Simulation summary

DFT-PBEsol gives the titanium tin oxide TiSn₂O₄ [P4₂/mbc, no. 135] a hydrogenic donor binding energy of 12.8 meV, a hydrogenic donor radius of 11.8 Å, an acceptor ionisation energy in the hydrogen-like model of 6.2 meV, an acceptor Bohr radius of 23.4 Å and a total (electronic + ionic) dielectric constant ε0 for screening of a point charge of 50.6. r2SCAN+rVV10 predicts that Ag₂In₂GeSe₆ [Cc, no. 9] has a hydrogenic donor binding energy of 18.3 meV, a hydrogenic donor radius of 34.1 Å and a total (electronic + ionic) dielectric constant ε0 for screening of a point charge of 11.6. DFT-r2SCAN gives Sm₃SbO₇ [Cmcm, no. 63] a hydrogenic donor binding energy of 16.73 meV, a hydrogenic donor radius of 15.7 Å and a total (electronic + ionic) dielectric constant ε0 for screening of a point charge of 27.8. r2SCAN+rVV10 gives wurtzite-stannite Cu₂MgSiSe₄ a hydrogenic donor binding energy of 30.5 meV, a hydrogenic donor radius of 26.5 Å and a total (electronic + ionic) dielectric constant ε0 for screening of a point charge of 8.9. DFT-r2SCAN gives BaAs₂P [C2/m, no. 12] a hydrogenic donor binding energy of 30.8 meV, a hydrogenic donor radius of 15.4 Å and a total (electronic + ionic) dielectric constant ε0 for screening of a point charge of 15.1. DFT-r2SCAN gives Sr4SnO6 [R-3c] a hydrogenic donor binding energy of 31.1 meV, a hydrogenic donor radius of 15.2 Å and a total (electronic + ionic) dielectric constant ε0 for screening of a point charge of 15.1. DFT-r2SCAN gives Nowotny–Juza LiZnP a hydrogenic donor binding energy of 24.7 meV, a hydrogenic donor radius of 20.3 Å and a total (electronic + ionic) dielectric constant ε0 for screening of a point charge of 14.2. r2SCAN+rVV10 gives the cadmium zinc selenide CdZn₃Se₄ [P4̄3m, no. 215] a hydrogenic donor binding energy of 18.5 meV, a hydrogenic donor radius of 40.6 Å and a total (electronic + ionic) dielectric constant ε0 for screening of a point charge of 9.6.